DFT results

Task: estimate the PET-MAD-S 1.6+D3(BJ) (machine-learned potential) result for a two-dimensional structure of monoclinic Li₂Mo₆P₃Cl₃ (#6) (1 layer thick).
Answer: E_f -0.46 eV atom⁻¹

Task: estimate the SCAN result for monoclinic YScAl₄N₆ (yttrium scandium aluminum nitride) (#8) (remark: doubtful: it includes the strain energy of another functional's geometry).
Answer: ΔH_mix relative to YSc₅N₆ (C2/m) and YAl₅N₆ (C2/m) 75.46 meV/atom

Q: What does PW91 give for the (001) surface of VF2 (P42/mnm) (8.1 Å film)?
A: The maximum atom-resolved spin moment is 2.653 μ_B.

Q: What does SCAN give for a (001) slab of scheelite CaWO₄ (8.6 Å thin film) (remark: doubtful: it includes the strain energy of another functional's geometry)?
A: The surface energy γ is 0.63 J/m^2.

Task: estimate the DFT (r2SCAN) result for a two-dimensional structure of Hf₂ZrSe₃S₂Te.
Answer: electron affinity 5.00 eV

Q: What does DFT-PBEsol give for a (100) slab of orthorhombic Ta-Pt compound TaPt₃ (#59) (6.8 Å thin film)?
A: The work function is 5.19 eV.

Q: What does DFT (LDA) give for MoSeTe (R3m)?
A: The harmonic mean of the directional hole effective masses is 1.047 m0, the shear modulus (VRH average) is 38.62 GPa, the modulus of elasticity (Hill average) is 93.98 GPa, the second-order elastic constant C11 is 165.9 GPa and the second-order elastic constant C12 is 39.61 GPa.

Q: What does DFT (r2SCAN) give for the (100) surface of CsO3Cl (Pmn21) (6.6 Å film)?
A: The ionisation energy is 6.61 eV.